DFT (r2SCAN) predicts that a Zn atom (bonded to 4 O at 1.87 to 2.13 Å) in amorphous mixed oxide of indium, gallium and zinc in the atomic proportions 2:1:2 (pristine, quenched model 2) (remark: such values missed their lab check; a learned potential made the glass) has a nuclear quadrupole coupling constant C_Q of ⁶⁷Zn of -30.2 MHz and an electric-field-gradient (EFG) asymmetry η of 0.87. DFT (r2SCAN) gives a Zn atom (bonded to 6 O; to 4 O without the defect; 3.81 Å from the defect) at an O vacancy holding one H (charge +1; as H on metal; the missing O was bonded to 3 In and 1 Zn; nearest metals Zn at 1.9 Å, In at 2.2 Å, In at 2.4 Å, In at 2.6 Å and In at 3.5 Å) in amorphous mixed oxide of indium, gallium and zinc in the atomic proportions 2:1:1 (remark: such values missed their lab check; a learned potential made the glass) a nuclear quadrupole coupling constant C_Q of ⁶⁷Zn of 16.5 MHz and an electric-field-gradient (EFG) asymmetry η of 0.83. DFT (r2SCAN) gives a Zn atom (bonded to 4 O; 3.79 Å from the defect) at interstitial H (charge +1; as a hydroxyl; nearest metals Zn at 2.4 Å, Zn at 2.5 Å, Zn at 2.6 Å, In at 2.8 Å and In at 3.6 Å) in amorphous mixed oxide of indium, gallium and zinc in the atomic proportions 4:2:3 (remark: such values missed their lab check; a learned potential made the glass; includes a lasting rearrangement of the glass) a nuclear quadrupole coupling constant C_Q of ⁶⁷Zn of 20.0 MHz and an electric-field-gradient (EFG) asymmetry η of 0.61. DFT (r2SCAN) predicts that a Zn atom (bonded to 3 O and 1 H; to 4 O without the defect; 1.75 Å from the defect) at an O vacancy holding one H (charge +1; as H on metal; the missing O was bonded to 2 Ga and 1 Zn; nearest metals Ga at 1.8 Å, Zn at 1.8 Å, Ga at 2.9 Å, Zn at 3.8 Å and Ga at 3.9 Å) in amorphous InGaZnO4 (remark: such values missed their lab check; a learned potential made the glass) has a nuclear quadrupole coupling constant C_Q of ⁶⁷Zn of -26.2 MHz and an electric-field-gradient (EFG) asymmetry η of 0.48.